A neutral Ge antisite on the S site (5-fold site) in Ge6S3SeTe2 in P1 (24-atom supercell, referenced to the pure elements) was studied in r2SCAN (remark: doubtful: it includes the strain energy of another functional's geometry), where its energy of formation equals 1.52 eV. In2AlBSb4 in Cm was studied in r2SCAN, where its heat of formation equals 0.06 eV per atom. Within vdW-DF3-opt1, TiNb4C4 in I4/m is found to have a D(E) averaged from about 0.2 eV below to about 0.2 eV above EF of 0.491 states/eV per atom. Within r2SCAN+D3(BJ), the (10-10) surface of Ti6ZnAs2 in P-62m (11.9 Å film) is found to have a D(E) averaged from about 0.2 eV below to about 0.2 eV above EF of 1.032 states/eV per atom. Cd at the Sc position in ScInGaN3 in Cc (1/6 substitution) was studied in PBE0-1/3 (remark: doubtful), where its calculated maximum gap around the Fermi energy equals 2.311 eV. Within LDA, the (010) facet of PbSnSTe in P2_1/m (film 8.6 angstroms in thickness) (remark: doubtful: it includes the strain energy of another functional's geometry) is found to have a surface energy γ of 0.34 J m-2. Sb at the Ge position in CaGe2P2 in R-3m (1/14 substitution) was studied in HSE06 (remark: doubtful: it includes the strain energy of another functional's geometry), where its substitutional energy equals 0.98 eV. The (100) facet of Fe5Ni7 in C2/m (film 5.3 angstroms in thickness) was studied in EAM (force field), where its surface energy γ equals 1.73 J m-2.